DFT results

Compound & Symmetry & System & Functional & Remark & Fermi contact hyperfine coupling of ¹⁰³Rh [MHz] & Anisotropic ¹⁰³Rh hyperfine constant b (A∥ = a + 2b) [MHz] \\
\hline
IGZO & #10 & Rh incorporated on the Ga sublattice (Rh_{Ga}), Ga and Zn ordered in rows, charge -1, spin 1/2, about Cs symmetry, nucleus: Rh with 5 O at 2.07 to 2.25 Å, part of the defect and with the most spin & DD-PBE0 on HSE06 geometries & transition-metal guests' couplings missed their lab check; the orbital term is left out, and may be large & 8.85 & -22.0 \\